DFT results

Calculations on rhodium cluster (n = 4) on a bare MgO(100) substrate (lowest-energy flat-lying configuration) with r2SCAN+rVV10 yield a shortest intracluster Rh–Rh distance of 2.51 Å, a shortest distance to a surface O atom of 2.19 Å, a Bader net charge on the supported cluster (positive = electron-deficient) of -0.61 e, a net spin magnetization of the cluster by Hirshfeld partitioning of 5.6 Bohr magnetons and a cluster–substrate binding energy excluding the relaxation of the detached cluster (positive = bound) of 3.77 eV.
With r2SCAN+rVV10, we obtain for rhodium cluster (n = 6) on a bare AlN(10-10) substrate (lowest-energy 3D or upright configuration) a shortest intracluster Rh–Rh distance of 2.46 Å, a shortest distance to a surface N atom of 2.06 Å, a Bader net charge on the supported cluster (positive = electron-deficient) of -1.01 e, a net spin magnetization of the cluster by Hirshfeld partitioning of 3.9 Bohr magnetons and a cluster–substrate binding energy excluding the relaxation of the detached cluster (positive = bound) of 10.91 eV.
Calculations on a 3-atom Rh cluster on hydroxylated α-Al2O3(0001), with 15.3 bridging OH per nm² (lowest heaped or upright form) with r2SCAN+rVV10 yield a shortest intracluster Rh–Rh distance of 2.34 Å, a shortest distance to a surface H atom of 2.19 Å, a Bader net charge on the supported cluster (positive = electron-deficient) of 0.00 e, a net spin magnetization of the cluster by Hirshfeld partitioning of 4.9 Bohr magnetons and a cluster–substrate binding energy excluding the relaxation of the detached cluster (positive = bound) of 2.00 eV.
Calculations on a 3-atom Rh cluster on TiN(111), with a full layer of F in the places of the next N (lowest form found, including any reaction with the surface) with r2SCAN+rVV10 (remark: it reacts with the surface, and a lower structure may well be missing; an idealized termination) yield a shortest intracluster Rh–Rh distance of 2.67 Å, a shortest distance to a surface F atom of 2.21 Å, a Bader net charge on the supported cluster (positive = electron-deficient) of -1.37 e, a net spin magnetization of the cluster by Hirshfeld partitioning of 0.0 Bohr magnetons and a cluster–substrate binding energy excluding the relaxation of the detached cluster (positive = bound) of 6.09 eV.